At the HSE06 level, Co on Y's site in YAG (Y3Al5O12) [Ia-3d] shows a shortest Co–O bond length, q = +2 of 1.94 angstrom, an off-centre displacement of the Co atom at charge +2 of 0.67 angstrom, a shortest Co–O bond length, q = +1 of 2.00 angstrom, an off-centre displacement of the Co atom at charge +1 of 0.54 angstrom, a shortest Co–O bond length, q = 0 of 2.04 angstrom and an off-centre displacement of the Co atom at charge 0 of 0.43 angstrom. According to DD-RSH-CAM, Co at the Dy position in cubic dysprosium oxide (8a site, CN = 6 (O), d_avg = 2.28 Å) has a shortest Co–O bond length, q = -1 of 2.18 angstrom and an off-centre displacement of the Co atom at charge -1 of 0.03 angstrom. At the DD-RSH-CAM level, a Co interstitial defect (Co_{i}) in polar orthorhombic ZrO2 shows a shortest Co–O bond length, q = -2 of 2.00 angstrom.